Simulation summary

Task: estimate the r2SCAN result for MgFeAg2 (P4/nmm).
Answer: formation energy -0.03 eV/atom

Task: estimate the HSE06 result for Lu3MgZrN5 (P3m1).
Answer: calculated band gap 1.67 eV

Task: estimate the r2SCAN+U result for BiFe2SbO6 (Cm).
Answer: formation energy -1.53 eV/atom

Q: What does HSE06 give for NiRuTaO6 (Cmmm)?
A: The calculated band gap is 1.45 eV.

Task: estimate the HSE06 result for Ca6Pd5RhF24 (Fmmm).
Answer: volume 13.6 Å³/atom

Task: estimate the r2SCAN+U result for Ti2RuO5 (Pmn2_1).
Answer: largest atomic moment 0.94 μB

Task: estimate the r2SCAN+U result for Fe17Ti7O32 (P1).
Answer: largest atomic moment 3.92 μB, magnetisation 1.13 T and lead of parallel spins over the best other order -30 meV per magnetic atom

Q: What does r2SCAN give for BaCo2NbN3 (P4/nmm) (remark: the magnetic order is undecided)?
A: The largest atomic moment is 1.54 μB, the magnetisation is 0.34 T, the size of the spin polarisation at Fermi level is 55 % and the lead of parallel spins over the best other order is 3 meV per magnetic atom.

Q: What does r2SCAN give for Sc6InGaB2 (Fm-3m)?
A: The shear modulus is 61 GPa and the Young's modulus is 146 GPa.

Task: estimate the r2SCAN+rVV10 result for BiSb2Se5 (P-3m1).
Answer: net magnetic moment 0.00 μB/atom

Task: estimate the r2SCAN+D4 result for the (10-17) surface of Sb2As2Se3 (R-3m).
Answer: surface energy 0.41 J/m2

Task: estimate the r2SCAN result for Ca2TaTe4 (P2/m).
Answer: density 5.86 g/cm³, energy above competing phases 56 meV/atom, cohesive energy 4.26 eV/atom and states at Fermi level 0.17 per eV per atom

Q: What does r2SCAN+U, by a search for non-collinear orders give for Cu2FeSc2RhO7 (R3m)?
A: The net moment with spins free to turn is 0.00 μB per formula unit.

Q: What does r2SCAN give for Ag2ZrGa (Pmma)?
A: The net magnetic moment is 0.00 μB/atom.

Task: estimate the r2SCAN result for MgPtAl (P6_3/mmc).
Answer: density 8.57 g/cm³, energy above competing phases 68 meV/atom, cohesive energy 4.51 eV/atom and states at Fermi level 0.30 per eV per atom

Q: What does r2SCAN+rVV10 give for the (10-10) surface of Cr3TeSe2 (P63/mmc)?
A: The work function is 4.26 eV.

Task: estimate the r2SCAN result for the (001) face of arsenopyrite-type FeAsTe.
Answer: surface energy 0.59 J/m2

Q: What does r2SCAN give for SrCaV2O6 (Pmc2_1)?
A: The density is 4.90 g/cm³, the energy above competing phases is 16 meV/atom, the cohesive energy is 6.04 eV/atom and the states at Fermi level is 0.27 per eV per atom.

Task: estimate the r2SCAN+U result for Cu2MnFeO4 (P-1).
Answer: shear modulus 47 GPa and Young's modulus 126 GPa

Task: estimate the r2SCAN+D4 result for the (10-14) face of GaSbPo2 (R-3m).
Answer: work function 4.09 eV

Task: estimate the r2SCAN result for SrZnSb3 (P2_1/m).
Answer: density 5.54 g/cm³, energy above competing phases 68 meV/atom, cohesive energy 2.66 eV/atom and states at Fermi level 0.41 per eV per atom

Measurements on CdTe (F-43m) find a band gap of 1.45 eV (bulk).
Task: estimate the r2SCAN+rVV10 result for CdTe (P-3m1).
Answer: calculated band gap 1.12 eV

Task: estimate the r2SCAN+rVV10 result for Au2SnS4 (P-1) (spin-restricted).
Answer: formation energy -0.16 eV/atom

Task: estimate the r2SCAN+U result for Cu8NiTa10F60 (Im-3m) (remark: the magnetic order is undecided).
Answer: net magnetic moment 0.03 μB/atom